DFT results

detailed balance with unit sticking on r²SCAN+rVV10//rev-vdW-DF2 run on Al(CH3)ClF on Al-terminated D0₂₃-ZrAl3(110) (remark: the same calculation in rev-vdW-DF2 missed its lab check on binding energies) finished: log₁₀ of the desorption rate coefficient in s⁻¹ at 200 °C = -5.1, log₁₀ of the desorption rate coefficient in s⁻¹ at 300 °C = -1.2, log₁₀ of the desorption rate coefficient in s⁻¹ at 400 °C = 1.5